DFT results

Si on Ga's site with added H near the interface of Si3N4 on the polar faces of GaN, 5.9 Å into the GaN from interface 1, the Ga face, (0001), of GaN against Si3N4 / r²SCAN (remark: one site in one model; the passivant doesn't stay bonded at the defect; not checked against measurements) / energy released on binding a free H atom, with the defect in charge state +1 both before and after: 0.11 eV / H binding energy Eb (free-atom reference, EF at the GaN VBM, positive = bound): 2.27 eV / binding energy with respect to free atomic hydrogen for a mid-gap Fermi level in GaN (positive means favourable): 1.09 eV
near-interface V_Si-H defect at SiO2 on the polar faces of 4H-SiC, 0.7 Å inside 4H-SiC from interface 1, SiO2/4H-SiC on the (0001) Si face / r²SCAN (remark: one site in one model; the defect moves or rebonds away from this site; includes a wider rearrangement of the stack; the passivant doesn't stay bonded at the defect; its depth differs with its charge; not checked against measurements) / energy released on binding a free H atom, with the defect in charge state +2 both before and after: 1.80 eV / binding energy relative to an isolated H atom (positive if bound) with the Fermi level at the 4H-SiC valence band maximum: 2.54 eV